Compound & Symmetry & System & Method & Remark & Result \\
\hline
Si0.5Ge0.5(100)-(2×1), with one H on each dimer atom & - & C atom (in C9H17N2Zr; bonded to 3 H and N; one of 4 alike) of the adsorbed product of the step Si-H* + ZrCp(NMe2)3 → Si-Zr(C5H5)(NMe2)2* + HNMe2, coverage 0.82 per nm² & r2SCAN ΔSCF on r2SCAN+rVV10 geometries & its lab check passed, but had no case like this; one random arrangement of the alloy; the product may have lower forms & core-level C 1s binding energy (from the vacuum level of the adsorbate-free surface, calibrated to one measured line) 290.46 eV \\
OH/H-terminated AlN(10$\bar{1}$0) (one OH on each surface Al, one H on each surface N) & - & band of the umbrella of CH3 bonded to N (6 modes per cell) at the reacting site after the step O-H* + Hf(NMe2)4 → O-Hf(NMe2)3* + HNMe2, 0.9 nm² cell & r2SCAN+rVV10 & not checked against measurements; noisy force constants; the product may have lower forms & infrared intensity (per cell, field normal to the surface) 1.0 km/mol \\
the reactant complex of the gas-phase protolysis Ta(CH3O)(CH3)3Cl + CH3OH → Ta(CH3O)2(CH3)3 + HCl & - & singlet & ωB97X-D3(BJ) & - & H-Cl distance (bond that the reaction forms) 3.22 Å; H-Cl Mayer bond order (bond that the reaction forms) 0.00 \\
OH-terminated amorphous SiO$_2$ (4.1 OH nm⁻²) & - & reaction O-H* + SiMe(NMe2)3 → O-SiMe(NMe2)2* + HNMe2 (first ligand exchange), 1.45 nm² cell & r2SCAN+rVV10 & one patch of a glass that a learned potential made & length of the new Si-O bond in the product 1.64 Å \\
first transition state in the aqueous cleavage of the Zn-O bond of Zn(OH)(H2O)2-OSn(OH)3 (a cluster model of an oxide of In, Ga, Zn or Sn, such as IGZO or ITO) by F⁻ & - & 3 further explicit waters, etchant at 1 mol/L, a path on which the metal first binds the new group; at this point: Zn-F forms & B3LYP-D4/C-PCM & - & magnitude of the imaginary frequency 119 cm-1; angle between the forming bond and the bond to the leaving group 81 degrees \\
amorphous ternary oxide containing indium and gallium in a mole ratio of 1 to 5 & - & O atom (neighbours Ga at 1.88 Å (which has 4 O), Ga at 1.98 Å (6 O), Ga at 2.00 Å (5 O), Ga at 2.30 Å (5 O)), defect-free, quenched sample 1, 1 eV broadening, energy scale calibrated to ZnO's measured peak & r2SCAN with a full core hole & not checked against measurements; a learned potential made the glass & peak cross-section of the O K-edge absorption (1st of 3 peaks) 1.57 Mb; peak cross-section of the O K-edge absorption (2nd of 3 peaks) 0.94 Mb; peak cross-section of the O K-edge absorption (3rd of 3 peaks) 0.66 Mb \\
gaseous Si(tBu)F3 & - & name: (tert-butyl)trifluorosilane & CCSD(T)//ωB97X-D3(BJ) & not checked against measurements; the ion is at best metastable & anion vertical detachment energy 1.57 eV \\
the gas-phase protolysis NbI5 + CH3CH(CH3)OH → Nb(CH3CH(CH3)O)I4 + HI & - & - & r2SCAN-D4//ωB97X-D3(BJ) & the same calculation in ωB97M-V missed its lab check on transition metals' reaction enthalpies & reaction enthalpy at 298 K -57.6 kJ/mol \\
NO on Ru(0001) with 9.8 preadsorbed CO per nm² & - & 1.02 nm² cell & r2SCAN+rVV10//rev-vdW-DF2 & the same calculation in rev-vdW-DF2 missed its lab check on clean surfaces & adsorption energy (negative if bound) -2.52 eV; change in adsorption energy from the clean surface (positive if weaker) 0.37 eV \\
Al(CH$_3$)$_2$ on Al/Co-terminated CoAl(110) with 3.3 preadsorbed CH$_2$CHCH$_2$ per nm² & - & 0.91 nm² cell & r2SCAN+rVV10//rev-vdW-DF2 & the same calculation in rev-vdW-DF2 missed its lab check on clean surfaces; an adsorbed state may be short-lived; the slab's lower magnetic state isn't used & change in adsorption energy from the clean surface (positive if weaker) -0.05 eV \\
Hf at the Σ9 symmetric tilt boundary with GB plane (114) and tilt axis [1$\bar{1}$0] in bcc Mo & - & substituting for Mo 2.9 Å from the boundary plane, one solute atom per 0.84 nm² & r2SCAN meta-GGA & this method missed its lab check & segregation energy from a substitutional site in bulk Mo (negative if bound) -0.02 eV \\
W & Im-3m & ordered alloy with Ag on 1 of 16 W sites, neutral W15Ag cell of symmetry Pm-3m, in tension along [100], other stresses relaxed & r2SCAN meta-GGA & - & strain energy (at 15% tensile strain) 241.8 meV/atom; strain energy (at 16.3% tensile strain) 269.4 meV/atom; strain energy (at 17.5% tensile strain) 295.5 meV/atom; strain energy (at 18.1% tensile strain) 308.4 meV/atom; strain energy (at 18.8% tensile strain) 321.1 meV/atom; strain energy (at 20% tensile strain) 344.0 meV/atom \\
wurtzite GaN & - & substitutional zinc impurity at the gallium site paired with interstitial beryllium, charge +1, Cs symmetry, local vibrational mode: the 6th highest of 7, mostly of atoms other than the defect's Be, in a phonon gap & r2SCAN meta-GGA & - & share of the mode's kinetic energy (on an N 1.65 Å from the defect's Be, the higher in share of 2 such) 0.38; share of the mode's kinetic energy (on an N 1.65 Å from the defect's Be, the lower in share of 2 such) 0.37; share of the mode's kinetic energy (on the defect's Be) 0.07; share of the mode's kinetic energy (on a Ga 2.27 Å from the defect's Be, the higher in share of 2 such) 0.05; share of the mode's kinetic energy (on a Ga 2.27 Å from the defect's Be, the lower in share of 2 such) 0.04 \\
vitreous CaMgSi$_2$O$_6$ & - & reaction Ca-O + HF → Ca-F + H-O of one molecule with one Ca-O bond, at one 2.36 Å bond picked as typical, with the attacked Ca bonded to 6 O, and the leaving O to 1 Si, 1 Mg and 1 Ca at angles of 104° and 129° to the bond & transition-state theory on r2SCAN+rVV10 & not checked against measurements; a learned potential made the glass; other bonds change too; the search is unsure in glasses with a metal; rough, as the saddle's unstable mode wasn't resolved; the attacked bond doesn't fully break; no tunnelling or back reaction & log10 of the rate constant in s⁻¹ (once the molecule is beside the bond, 400 °C) 6.4; log10 of the rate per bond in s⁻¹ (in equilibrium with the gas at 1 bar, 400 °C) 3.6; log10 of the rate constant in s⁻¹ (once the molecule is beside the bond, 900 °C) 9.1; log10 of the rate per bond in s⁻¹ (in equilibrium with the gas at 1 bar, 900 °C) 4.2 \\
first transition state in the aqueous cleavage of the Ge-Ge bond of GeH2(OH)-GeH3 (a cluster model of germanium) by OH⁻ with N(CH3)4⁺ & - & 3 further explicit waters, etchant at 1 mol/L, its parts already together, associative path; at this point: Ge-O forms and H transfer & ωB97M-V/SMD//B3LYP-D4 & - & Ge-Ge Wiberg bond order (bond to the leaving group) 0.97; intrinsic atomic orbital charge on the central Ge 0.69 e; intrinsic atomic orbital charge on the leaving Ge 0.24 e; Ge-O Wiberg bond order (forming bond) 0.14 \\
the fourth transition state in the aqueous cleavage of the Si-Si bond of SiF3-Si(SiH3)2GeH3 (a cluster model of SiGe) by HF2⁻ & - & 3 further explicit waters, etchant at 1 mol/L, associative path; at this point: H transfer & B3LYP-D4/C-PCM & - & Si-Si distance (bond to the leaving group) 5.321 Å; magnitude of the imaginary frequency 663 cm-1 \\
α-Al$_2$O$_3$ & R$\bar{3}$c, no. 167 & substitutional chlorine impurity at the oxygen site paired with a substitutional fluorine impurity at the oxygen site, charge +1, spin 1/2, about C1 symmetry, nucleus: F with 2 Al at 1.77 to 1.81 Å, part of the defect, 2.51 Å from the atom with the most spin & PBEsol on HSE06 geometries & this charge is never the stable one & net spin on the atom (in its Voronoi cell) 0.140 electrons \\
an intermediate of the gas-phase protolysis PtF6 + HCl → PtClF5 + HF & - & triplet, whose only reacting bonds are the old Pt-F and the new H-F & PBE0-D3(BJ)//ωB97X-D3(BJ) & not checked against measurements; strong spin-orbit coupling is left out & enthalpy at 298 K relative to the separated reactants -60.3 kJ/mol \\
a Si dangling bond (backed by three C) with added SH near the interface of Al2O3 on 4H-SiC(0001) & - & 0.9 Å into the 4H-SiC from interface 1, the Si face, (0001), of 4H-SiC against Al2O3 & HSE06 hybrid DFT & one site in one model; the site was built around H, so may be tight; a lower structure may be missing; the passivant also bonds to other atoms; the passivant doesn't stay bonded at the defect; the defect moves or rebonds away from this site; its depth differs with its charge; not checked against measurements & binding energy (positive if bound) relative to a free SH radical (charge +1 before and after) 0.25 eV; binding energy (positive if bound) relative to a free SH radical (Fermi level at the VBM of 4H-SiC) 0.97 eV \\
transition state of the gas-phase protolysis Ti(CH3)2Cp2 + HI → Ti(CH3)2CpI + CpH & - & singlet path, step 1 of 2 & ωB97X-D3(BJ) & - & magnitude of the imaginary frequency 207 cm-1; total Hirshfeld charge on the first reactant's atoms 0.39 e \\
the aqueous equilibrium [Bi(C2H8NO)(OH)(H2O)5]³⁺ ⇌ [Bi(C2H7NO)(OH)(H2O)3]²⁺ + 2 H2O + H⁺ & - & ligand, in any protonation state: ethanolamine & r2SCAN-D4/SMD//B3LYP-D4 with 12 explicit outer waters & the same calculation in ωB97M-V/SMD missed its lab check; the method's mean absolute error on like measurements is 2.6 log units & pKa at 25 °C 0.6 \\
amorphous ternary oxide containing indium and zinc in a mole ratio of 1 to 5 & - & Zn atom (bonded to 5 O; to 4 O without the defect; 3.73 Å from the defect) at interstitial H (charge +1; as a hydroxyl; nearest metals Zn at 2.3 Å, Zn at 2.4 Å, Zn at 2.5 Å, Zn at 2.5 Å and Zn at 2.8 Å) & r2SCAN meta-GGA & such values missed their lab check; a learned potential made the glass & quadrupole coupling C_Q of ⁶⁷Zn -23.5 MHz; field-gradient asymmetry η 0.51 \\
(Zn, Ge)-codoped w-AlN with Zn on 8.33% and Ge on 8.33% of cation sites & - & stress-free, one quasi-random Al40Zn4Ge4N48 cell, uniform polarization reversal through the layered hexagonal structure & r2SCAN+rVV10 & - & mean travel of the anions relative to the cations 1.198 Å; effective charge of an anion over its travel -2.98 e \\
β-Si3N4(0001) with 6.0 NH2 and 6.0 NH per nm² & - & reaction N-H* + FeCp2 → N-Fe(C5H5)* + CpH (first ligand exchange), 1.50 nm² cell & transition-state theory on ωB97M-V//r2SCAN+rVV10 & r2SCAN+rVV10 missed its lab check on barriers; a spin crossing wasn't calculated; its electronic state is in doubt & log10 of the rate constant of crossing the barrier in s⁻¹ (from the adsorbed state, 100 °C) -22.2; log10 of the rate constant of crossing the barrier in s⁻¹ (from the adsorbed state, 200 °C) -14.6; log10 of the rate constant of crossing the barrier in s⁻¹ (from the adsorbed state, 300 °C) -9.7; log10 of the rate constant of crossing the barrier in s⁻¹ (from the adsorbed state, 400 °C) -6.2 \\